First-principles data

* Si6B60H34 glass (at.%, 1.976 g/cc): r²SCAN+rVV10 (remark: a learned potential made the glass) harmonic phonon specific heat at 100 K 0.203 J/(g K), harmonic phonon specific heat at 150 K 0.415 J/(g K), harmonic phonon specific heat at 200 K 0.669 J/(g K), harmonic phonon specific heat at 250 K 0.932 J/(g K), harmonic phonon specific heat at 300 K 1.18 J/(g K), harmonic phonon specific heat at 400 K 1.57 J/(g K)
* amorphous Fe76B16Zr8: r²SCAN (remark: a learned potential made the glass) harmonic phonon specific heat at 500 K 0.459 J/(g K), harmonic phonon specific heat at 600 K 0.467 J/(g K)
* amorphous Fe74Zr17C9: r²SCAN (remark: a learned potential made the glass) harmonic phonon specific heat at 500 K 0.414 J/(g K), harmonic phonon specific heat at 600 K 0.419 J/(g K)
* amorphous Zn65In25Al10 oxide: r²SCAN+rVV10 (remark: a learned potential made the glass) harmonic phonon specific heat at 500 K 0.531 J/(g K), harmonic phonon specific heat at 600 K 0.546 J/(g K)
* amorphous In11Sn7S82: r²SCAN+rVV10 (remark: a learned potential made the glass) harmonic phonon specific heat at 100 K 0.289 J/(g K), harmonic phonon specific heat at 150 K 0.371 J/(g K), harmonic phonon specific heat at 200 K 0.422 J/(g K), harmonic phonon specific heat at 250 K 0.453 J/(g K), harmonic phonon specific heat at 300 K 0.472 J/(g K), harmonic phonon specific heat at 400 K 0.495 J/(g K)
* (In2O3)0.362(ZnO)0.462(Ga2O3)0.177 glass: r²SCAN+rVV10 (remark: a learned potential made the glass) harmonic phonon specific heat at 100 K 0.189 J/(g K), harmonic phonon specific heat at 150 K 0.272 J/(g K), harmonic phonon specific heat at 200 K 0.336 J/(g K), harmonic phonon specific heat at 250 K 0.382 J/(g K), harmonic phonon specific heat at 300 K 0.415 J/(g K), harmonic phonon specific heat at 400 K 0.456 J/(g K)
* 32.5Al2O3·37.1SiO2·30.5HfO2 glass: r²SCAN+rVV10 (remark: a learned potential made the glass) harmonic phonon specific heat at 500 K 0.631 J/(g K), harmonic phonon specific heat at 600 K 0.664 J/(g K)
* Si0.7B0.3O1.105N0.497 glass: r²SCAN+rVV10 (remark: a learned potential made the glass) harmonic phonon specific heat at 100 K 0.240 J/(g K), harmonic phonon specific heat at 150 K 0.394 J/(g K), harmonic phonon specific heat at 200 K 0.532 J/(g K), harmonic phonon specific heat at 250 K 0.651 J/(g K), harmonic phonon specific heat at 300 K 0.754 J/(g K), harmonic phonon specific heat at 400 K 0.915 J/(g K)
* 24Ta2O5·9.3Bi2O3·66.7TeO2 glass: r²SCAN+rVV10 (remark: a learned potential made the glass) harmonic phonon specific heat at 500 K 0.363 J/(g K), harmonic phonon specific heat at 600 K 0.374 J/(g K)
* (ZnO)0.701(In2O3)0.299 glass: r²SCAN+rVV10 (remark: a learned potential made the glass) harmonic phonon specific heat at 100 K 0.197 J/(g K), harmonic phonon specific heat at 150 K 0.280 J/(g K), harmonic phonon specific heat at 200 K 0.341 J/(g K), harmonic phonon specific heat at 250 K 0.385 J/(g K), harmonic phonon specific heat at 300 K 0.416 J/(g K), harmonic phonon specific heat at 400 K 0.453 J/(g K)
* amorphous Ta48Hf40Si12 oxide: r²SCAN+rVV10 (remark: a learned potential made the glass) harmonic phonon specific heat at 100 K 0.127 J/(g K), harmonic phonon specific heat at 150 K 0.186 J/(g K), harmonic phonon specific heat at 200 K 0.233 J/(g K), harmonic phonon specific heat at 250 K 0.270 J/(g K), harmonic phonon specific heat at 300 K 0.297 J/(g K), harmonic phonon specific heat at 400 K 0.334 J/(g K)
* (Ta2O5)0.83(Al2O3)0.17 glass: r²SCAN+rVV10 (remark: a learned potential made the glass) harmonic phonon specific heat at 500 K 0.376 J/(g K), harmonic phonon specific heat at 600 K 0.391 J/(g K)
* Co60Ti19Si7B14 glass: r²SCAN (remark: a learned potential made the glass) harmonic phonon specific heat at 500 K 0.492 J/(g K), harmonic phonon specific heat at 600 K 0.500 J/(g K)
* 66.7HfO2·24.7Nb2O5·8.7Ta2O5 glass: r²SCAN+rVV10 (remark: a learned potential made the glass) harmonic phonon specific heat at 100 K 0.140 J/(g K), harmonic phonon specific heat at 150 K 0.207 J/(g K), harmonic phonon specific heat at 200 K 0.260 J/(g K), harmonic phonon specific heat at 250 K 0.300 J/(g K), harmonic phonon specific heat at 300 K 0.330 J/(g K), harmonic phonon specific heat at 400 K 0.369 J/(g K)
* Ge32P12Te18S38 glass: r²SCAN+rVV10 (remark: a learned potential made the glass) harmonic phonon specific heat at 500 K 0.387 J/(g K), harmonic phonon specific heat at 600 K 0.391 J/(g K)
* 44.2Y2O3·22.5Lu2O3·33.3HfO2 glass: r²SCAN+rVV10 (remark: a learned potential made the glass) harmonic phonon specific heat at 500 K 0.382 J/(g K), harmonic phonon specific heat at 600 K 0.392 J/(g K)
* amorphous B78C13H9 at 2.095 g/cm³: r²SCAN+rVV10 (remark: a learned potential made the glass) harmonic phonon specific heat at 500 K 1.75 J/(g K), harmonic phonon specific heat at 600 K 1.91 J/(g K)
* amorphous Si49C40N11 at 2.613 g/cm³: r²SCAN+rVV10 (remark: a learned potential made the glass; the glass is under strong stress) harmonic phonon specific heat at 100 K 0.171 J/(g K), harmonic phonon specific heat at 150 K 0.347 J/(g K), harmonic phonon specific heat at 200 K 0.513 J/(g K), harmonic phonon specific heat at 250 K 0.652 J/(g K), harmonic phonon specific heat at 300 K 0.763 J/(g K), harmonic phonon specific heat at 400 K 0.918 J/(g K)
* 58Ta2O5·42Ga2O3 glass: r²SCAN+rVV10 (remark: a learned potential made the glass) harmonic phonon specific heat at 100 K 0.147 J/(g K), harmonic phonon specific heat at 150 K 0.215 J/(g K), harmonic phonon specific heat at 200 K 0.268 J/(g K), harmonic phonon specific heat at 250 K 0.308 J/(g K), harmonic phonon specific heat at 300 K 0.338 J/(g K), harmonic phonon specific heat at 400 K 0.379 J/(g K)
* Zr33.33O66.67 glass (at.%): r²SCAN+rVV10 (remark: a learned potential made the glass) harmonic phonon specific heat at 100 K 0.173 J/(g K), harmonic phonon specific heat at 150 K 0.277 J/(g K), harmonic phonon specific heat at 200 K 0.358 J/(g K), harmonic phonon specific heat at 250 K 0.418 J/(g K), harmonic phonon specific heat at 300 K 0.460 J/(g K), harmonic phonon specific heat at 400 K 0.514 J/(g K)
* amorphous Co66B20P14: r²SCAN (remark: a learned potential made the glass) harmonic phonon specific heat at 100 K 0.220 J/(g K), harmonic phonon specific heat at 150 K 0.324 J/(g K), harmonic phonon specific heat at 200 K 0.390 J/(g K), harmonic phonon specific heat at 250 K 0.433 J/(g K), harmonic phonon specific heat at 300 K 0.462 J/(g K), harmonic phonon specific heat at 400 K 0.495 J/(g K)
* Sb49Te29Se22 glass: r²SCAN+rVV10 (remark: a learned potential made the glass) harmonic phonon specific heat at 100 K 0.180 J/(g K), harmonic phonon specific heat at 150 K 0.199 J/(g K), harmonic phonon specific heat at 200 K 0.207 J/(g K), harmonic phonon specific heat at 250 K 0.211 J/(g K), harmonic phonon specific heat at 300 K 0.213 J/(g K), harmonic phonon specific heat at 400 K 0.216 J/(g K)
* 43.9Al2O3·44.6MgO·11.5SiO2 glass: r²SCAN+rVV10 (remark: a learned potential made the glass) harmonic phonon specific heat at 500 K 1.03 J/(g K), harmonic phonon specific heat at 600 K 1.08 J/(g K)
* amorphous Hf46Al26La15Zr13 oxynitride with 34% N: r²SCAN+rVV10 (remark: a learned potential made the glass) harmonic phonon specific heat at 100 K 0.135 J/(g K), harmonic phonon specific heat at 150 K 0.200 J/(g K), harmonic phonon specific heat at 200 K 0.253 J/(g K), harmonic phonon specific heat at 250 K 0.293 J/(g K), harmonic phonon specific heat at 300 K 0.323 J/(g K), harmonic phonon specific heat at 400 K 0.362 J/(g K)